Simulation summary

Formula  Symmetry  Case  Theory  Remark  Result
cubic SrTiO3 (Pm-3m) with Nb at 6.25% of the Ti positions and a dopant density of 1.0 × 10²¹ /cm³  -  neutral dopants in a periodic supercell, undoped r2SCAN lattice parameters, without SOC  HSE06 on r2SCAN geometries  not checked against measurements; forms that distort the whole host were lower  band velocity relative to the undoped band's (corrected for the array's band folding, at the Fermi surface) 1.05; spectral weight kept by the unfolded band (at the Fermi surface) 96 %; share of the band on Nb (at the Fermi surface) 5.7 %; share of the band on the replaced atom before doping (at the Fermi surface) 6.1 %
titanium carbide (TiC)  Fm-3m, cubic  Cl_i center, most stable configuration, Cl on the site of a displaced C atom, 6 Ti and 4 C neighboring Cl, host C left off lattice positions  r2SCAN  -  Bader charge of Cl -0.87 e; Bader volume of Cl 15.3 Å³
amorphous indium-gallium oxide (2:1 In:Ga)  -  O atom (bonded to 2 In and 2 Ga; 2.91 Å from the defect) at an O vacancy holding two H (charge 0; as two H on metals; the missing O was bonded to 1 In and 2 Ga; nearest metals Ga at 1.9 Å, Ga at 2.0 Å, In at 2.5 Å, In at 3.1 Å and In at 3.3 Å)  r2SCAN  not checked against measurements; a learned potential made the glass; with the core hole its sign may differ  initial-state O 1s binding-energy shift (relative to its element's mean in the defect-free film) 0.10 eV; initial-state O 1s binding-energy shift (relative to the same atom without the defect) -0.04 eV
abstraction SiH2Cl2(g) + Br(g) → SiHCl2(g) + HBr(g)  -  -  transition-state theory with Eckart tunneling on r2SCAN-D4//ωB97X-D3(BJ)  -  log10 of the rate constant in cm³ molecule⁻¹ s⁻¹ (100 °C, high-pressure limit) -9.9; log10 of the rate constant in cm³ molecule⁻¹ s⁻¹ (200 °C, high-pressure limit) -9.9; log10 of the rate constant in cm³ molecule⁻¹ s⁻¹ (300 °C, high-pressure limit) -10.0; log10 of the rate constant in cm³ molecule⁻¹ s⁻¹ (400 °C, high-pressure limit) -10.0
hydroxyl-covered (0001) face of alpha-Al2O3 with 15.3 bridged OH groups/nm²  -  band of the bend of CH bonded to two C (mixed with the skeletal bend at CH bonded to two C and Hf; the 4th highest in wavenumber of 7 such; one mode per cell) at the reacting site after the step O-H* + Hf(MeCp)2Me(OMe) → O-Hf(MeCp)2(OMe)* + CH4, 1.4 nm² per periodic cell  r2SCAN+rVV10  the product may have lower forms  share of the named motion in the band 20 %
amorphous indium-zinc oxide (1:2 In:Zn)  -  O atom (bonded to 2 In and 2 Zn at 2.02 to 2.20 Å), pristine structure from quench run 5  LAK on r2SCAN geometries  such values missed their lab check; a learned potential made the glass  quadrupole coupling C_Q of ¹⁷O -3.02 MHz
zirconium disilicide (ZrSi2)  Cmcm, orthorhombic  Na_i center  r2SCAN  not checked against measurements; it pushes an atom of Si off its site  solution energy (against bulk Na) 4.27 eV
Si at a subsurface interstitial site of FM Ni(100)  -  Si in its lowest-energy position at 2.15–4.3 Å depth, 1.8 atoms nm⁻²  rev-vdW-DF2  this method missed its lab check on pure metals; metastable, as a structure with a displaced host atom lies over 1 eV lower  absorption energy (Si taken from solid Si, negative if exothermic) 1.95 eV; energy relative to Si on the surface 3.20 eV
zinc-blende boron nitride  -  Mg_B-Si_B pair, charge 0, atom: Mg with 4 N at 1.80 to 1.85 Å, part of the defect  PBEsol ΔSCF on r2SCAN geometries  such values missed their lab check, which had only other elements; the frozen core may make Mg's shifts 10 to 20% too large  core-level Mg 2p binding-energy shift (relative to Mg on B's site at charge -1) 0.82 eV
m-hafnium oxide  -  Mg_Hf-Sn_Hf pair, in the q = -2 charge state  r2SCAN  -  Bader charge of O (mean over 2 atoms 1.4 Å from the defect's centre) -1.35 e; Bader charge of O (one atom 2.4 Å from the defect's centre) -1.31 e; Bader charge of O (one atom 2.5 Å from the defect's centre) -1.30 e; Bader charge of O (mean over 2 atoms 2.9 Å from the defect's centre) -1.36 e; Bader charge of O (mean over 2 atoms 3.1 Å from the defect's centre) -1.35 e; Bader charge of O (mean over 2 atoms 3.3 Å from the defect's centre) -1.31 e
vitreous InGaZnO4  -  reaction Zn-O + H2 → Zn-H + H-O of one molecule with one Zn-O bond, at one 1.97 Å bond between the attacked Zn (bonded to 4 O) and the leaving O (bonded to 2 Zn and 2 In, at 84°, 113° and 166° to the bond), selected for its low transition state  r2SCAN on r2SCAN+rVV10 geometries  the same calculation in r2SCAN+rVV10 missed its lab check on reaction energies; a learned potential made the glass; other bonds change too; the search is unsure in glasses with a metal; reducing the cations instead may be far more favourable  reaction energy (from the free gas and the empty glass, negative if favourable) 0.34 eV
amorphous gallium-zinc oxide (1:2 Ga:Zn)  -  Zn atom (bonded to 4 O; 3.99 Å from the defect) at an O vacancy with one H 4.0 Å away (charge -1; as H on metal; the missing O was bonded to 1 Ga and 2 Zn; the metals nearest to the vacant site are Zn at 1.4 Å, Zn at 1.7 Å, Ga at 2.1 Å, Ga at 3.1 Å and Zn at 3.2 Å)  r2SCAN  not checked against measurements; a learned potential made the glass; metals trap two of the electrons, and in HSE06 such forms are almost never as stable as charge +1; without the cell's charged background, about 0.2 eV higher per unit of positive charge; with the core hole its sign may differ  initial-state Zn 1s binding-energy shift (relative to its element's mean in the defect-free film) -0.13 eV; initial-state Zn 1s binding-energy shift (relative to the same atom without the defect) 0.07 eV
α-cristobalite SiO2(101) with 4.9 single silanols per nm²  -  band of the In-O stretch of OH bonded to In (one mode per cell) at the reacting site after the step In-O-H* + HfCl4 → In-O-HfCl3* + HCl (earlier: InMe3 binds at O-H and loses Me as CH4, then H2O replaces the grafted group's Me with OH, releasing CH4 (twice)), 1.6 nm² cell  rev-vdW-DF2  not checked against measurements; the product may have lower forms  infrared intensity (per cell, field normal to the surface) 0.1 km/mol
ZnO constrained to the flat-layered hexagonal structure and containing 4.17% Li on a cation basis plus compensating V_O on 2.08% of the O sublattice  -  σ = 0, single SQS configuration, Zn46Li2O47  HSE06 on r2SCAN+rVV10 geometries  not checked against measurements  energy relative to the wurtzite phase 111.6 meV per formula unit
SiMe3Cl adsorbed on Si(111), with one OH on each top Si atom  -  intact molecule, surface coverage 0.87 nm^-2  ωB97M-V//r2SCAN+rVV10  not checked against measurements; an idealized termination  adsorption energy (negative if bound) -0.44 eV
gas-phase reaction AlMeCl2 + HF → AlMeFCl + HCl  -  -  transition-state theory on PBE0-D3(BJ)  not checked against measurements; the saddle lies below the separated products; the reactants first form a complex; the barrier from the reactants' complex may be much higher  log10 of the rate per molecule in s⁻¹ under 100 Pa of the co-reactant (300 °C) 6.2; log10 of the rate per molecule in s⁻¹ under 100 Pa of the co-reactant (400 °C) 5.7